Compound & Symmetry & Case & Method & Remark & Result \\
\hline
cubic Co1 Cu1 Ni1 Si1 & F-43m & Mn at the Co position, site fraction 1/8 & DFT-PBEsol & - & density of states within about 0.4 eV of the Fermi level 0.635 states/eV per atom; spin polarisation near the Fermi level -0.35 % \\
orthorhombic Cu3 Pd13 & Amm2 & neutral Pd antisite on the Cu site (next to 2 Cu and 10 Pd), Pd-rich case, periodic cell with 32 atoms & r2SCAN+D3(BJ) & - & formation energy 0.03 eV \\
trigonal Mo3 Se7 Ta1 Te1 & P3m1 & Br at the Te position, site fraction 1/4 & optB88-vdW & doubtful: the cells may differ in a second way, such as a distortion that only some of them made, so their differences needn't come from the stated change & density of states within about 0.4 eV of the Fermi level 0.280 states/eV per atom \\
rhombohedral Al2 As1 B3 P4 & R3m & - & r2SCAN+D4 & - & formation energy -0.28 eV/atom \\
orthorhombic Al2 Hf1 Ir1 & Cmcm & (0 1 0) face, film thickness 19.1 Å & r2SCAN+SOC & doubtful: it includes the strain energy of another functional's geometry & surface energy 1.95 J/m2 \\
Gd3YSc4O12 & Pm & - & DFT-PBEsol & - & density 6.327 g/cm³; mean distance to the nearest neighbour 2.113 Å; lattice constant a 5.432 Å; lattice constant b 7.892 Å; lattice constant c 5.708 Å; β of the conventional cell 90.01 ° \\
monoclinic Br2 Co1 Cr1 S2 & P21/m & sheet, N = 2 layers & rev-vdW-DF2 & - & magnetic moment 0.50 μB/atom \\
monoclinic B2 Ni3 & C2/m & - & DFT-PBEsol & - & volume 8.3 Å³/atom \\
rhombohedral HfTe2 (hafnium(IV) telluride) & R-3m & - & rev-vdW-DF2 & - & computed band gap 0.00 eV \\
cubic Al1 Fe1 Ru1 Ti1 & F-43m & (1 1 0) face, film thickness 4.2 Å & DFT-r2SCAN & doubtful & density of states within about 0.2 eV of the Fermi level 0.696 states/eV per atom; spin polarisation near the Fermi level -32.89 %; largest spin moment on one atom 2.621 μB \\
hexagonal barium titanium oxide & P63/mmc & Na at the Ba position (site 1 of 2), site fraction 1/6 & DFT-PBEsol & - & net spin moment of the cell 0.996 μB; largest spin moment on one atom 0.195 μB \\
Cd2SeTe & P3m1 & Zn substituting for Cd (next to 1 Se and 3 Te), 1 in 16 & DFT-HSE06 & doubtful: it includes the strain energy of another functional's geometry & substitution energy -0.16 eV \\
tetragonal Sc4 Y1 & I4/m & (1 1 0) face, film thickness 15.5 Å & DFT-PBEsol & - & surface energy 1.36 J/m2 \\
Ga3Al4As7 & I-4m2 & Sn substituting for Ga (site 1 of 2), 1 in 6 & DFT-PBEsol & - & substitution energy 1.42 eV \\
tetragonal Al1 Cu2 Ni1 & I-4m2 & (1 0 0) face, film thickness 7.2 Å & WC & doubtful: it includes the strain energy of another functional's geometry & surface energy 1.91 J/m2 \\
LaIrPdAs2 & P4/nmm & Pb substituting for As (5-fold site), 1 in 16 & r2SCAN+rVV10+SOC & doubtful: the differences between the cells may be largely numerical noise or rounding & density of states within about 0.4 eV of the Fermi level 0.423 states/eV per atom \\
SrGe2O5 & C2/c & Ga substituting for Ge (6-fold site), 1 in 8 & DFT-r2SCAN & - & lattice constant a 6.708 Å; lattice constant b 9.009 Å; lattice constant c 7.021 Å; mean distance from the doped site to its 6 nearest neighbours 1.989 Å; change in volume per atom 1.121 % \\
monoclinic Co3 Pt4 W2 & C2/m & (1 1 0) face, film thickness 10.3 Å & HSEsol & doubtful & work function 4.50 eV \\
Cr5Ge3C & P63/mcm & B substituting for C, 25% B & DFT-r2SCAN & - & density of states within about 0.4 eV of the Fermi level 0.659 states/eV per atom; spin polarisation near the Fermi level 30.00 %; net spin moment of the cell 29.09 μB; largest spin moment on one atom 2.221 μB \\
Ti6PdAu & Pm-3 & - & DFT (LDA) & - & density of states within about 0.4 eV of the Fermi level 1.272 states/eV per atom \\
monoclinic Hf3 S2 Se8 Ta2 & Cm & - & r2SCAN+rVV10 & - & density of states within about 0.4 eV of the Fermi level 0.287 states/eV per atom \\
rhombohedral Nb2 O11 W2 & R-3m & - & rVV10 & - & bulk modulus 53 GPa \\
RhZn2Ga & P63/mmc & neutral Rh-on-Ga antisite, 32-atom cell & DFT-PBEsol & - & density of states within about 0.4 eV of the Fermi level 0.378 states/eV per atom \\
rhombohedral As2 Au1 Cs5 & R-3m & (11-20) face, film thickness 12.3 Å & HSE12 & - & electron affinity 1.28 eV \\